formula & system & theory & remark & solute energy relative to that at its most favourable site in bulk Mo (negative values indicate a segregation tendency) [eV] \\
\hline
carbon interstitial at the asymmetric Σ33 grain boundary ($\bar{2}$ $\bar{1}$3 5)/($\bar{3}$ $\bar{3}$ 2) in body-centered cubic molybdenum, 33.6° misorientation & number 16 of 76 candidate sites, most stable first, ranked by a machine-learned force field, solute areal density 0.72 nm⁻² & PBEsol & not checked against measurements & -1.82 \\